1. (0001)-oriented Ru with a (2×2) superstructure of hcp-bound O (one O per four surface Ru atoms), tricarbonyl(trimethylenemethane)ruthenium adsorbed, simulation cell cross-section 1.01 nm²: r²SCAN+rVV10 shortest carbon–ruthenium distance, from the molecule to the surface 2.17 angstrom, shortest oxygen–ruthenium distance, from the molecule to the surface 2.16 angstrom, largest relative C–O bond length change (elongation) in the adsorbed molecule 8 %, Bader net charge of the adsorbate -1.22 e